bare copper(111), reaction Ru(tmm)(CO)3 → Ru(tmm)(CO)2* + CO* (Ru(tmm)(CO)3 = tricarbonyl(trimethylenemethane)ruthenium) at a full inhibitor layer of ethanol (bound by EtOH → C2H5O* + ½ H2; 4.7 per nm²), less one molecule per cell,, surface cell area 1.48 nm²; r2SCAN+rVV10 (remark: the inhibitors move aside, over an unknown barrier); q_Bader of the reacting Cu atom at the transition state 0.18 e; q_Bader of the reacting Ru atom at the transition state 0.62 e; q_Bader of the reacting C atom at the transition state 0.71 e